Computed values

GaMgPt2 [P4/mmm], at the lattice parameters of Pt2AgGa by WC → density of states within about 0.2 eV of the Fermi level 0.253 states/eV per atom, mean Fermi velocity 8.584 10⁵ m/s
MgTa2O6 (magnesium tantalate) [C2/m] by HSE06 (remark: doubtful) → electron effective mass 1.46 m_e
SrMg2O3 [P-3m1] by LDA → elastic constant C13 74.70 GPa, elastic constant C33 299.2 GPa, elastic constant C44 93.54 GPa, Poisson's ratio (Hill average) 0.248, longitudinal speed of sound in a polycrystal 7.388 km/s, transverse speed of sound in a polycrystal 4.276 km/s
In2CuLiTe4 [I-42m] by PET-OMat-S (machine-learned potential) → elastic constant C44 20.60 GPa, Poisson's ratio (Hill average) 0.300, longitudinal speed of sound in a polycrystal 3.168 km/s, transverse speed of sound in a polycrystal 1.693 km/s, elastic Debye temperature 176.6 K
Sc2HfVO [P4/mmm], on the lattice of Sc2HfNbO by r2SCAN → density of states within about 0.2 eV of the Fermi level 0.750 states/eV per atom, spin polarisation near the Fermi level -4.64 %, largest spin moment on one atom 2.254 μB
Zn2LaSrSi2 [P-3m1] by HSE12s → calculated band gap 0.00 eV
Fe2TlNaSe4 [C2], at the lattice parameters of NaTlFe2S4 by r2SCAN (remark: doubtful: it relaxed to a cell whose proportions differ from the given one's by over 8%) → largest spin moment on one atom 3.244 μB
RbCaSbCl6 [P312] by HISS+SOC → calculated smallest direct gap 4.475 eV, shear modulus (Hill average) 4.91 GPa, Young's modulus (Hill average) 13.10 GPa, elastic constant C11 26.71 GPa, elastic constant C12 17.26 GPa, elastic constant C13 8.81 GPa
InGa2PAs2 [Cm] by PET-OMat-S (machine-learned potential) (remark: without LO-TO splitting) → highest zone-center phonon 331 cm-1
AlGaIn2P3Sb [Cm], biaxial ε∥ = -1%, (001) plane by optB88-vdW → volume 25.6 Å³/atom
L12 Fe3Ge, biaxial ε∥ = +1.6%, (001) plane by LDA → magnetic moment 1.56 μB/atom [measured: unstrained Fe3Ge (cubic, Pm-3m): saturation moment per atom = 1.65 μB]
SnZnKRb [P2_1/m], biaxial ε∥ = +3.6%, (001) plane by r2SCAN+D3(BJ)-ATM → calculated smallest direct gap 0.789 eV
SrNiCu2 [R-3m] by PBEsol → lowest optical phonon at the zone centre (negative if imaginary) 69.61 cm⁻¹, resistivity from phonons at 300 K (in the basal plane) 5.790 μΩ cm, resistivity from phonons at 300 K (along c) 20.47 μΩ cm, electron-phonon coupling constant λ 0.156, electrons' mean free path at 300 K 17.77 nm
GaAgMgS3 [Cm] by PET-OMat-S (machine-learned potential) → volume 22.5 Å³/atom
W2GaC [P63/mmc], at 3 GPa by HSE12 → calculated band gap 0.00 eV
Nb2WB6 [R-3m] by OFR2 → density of states within about 0.4 eV of the Fermi level 0.390 states/eV per atom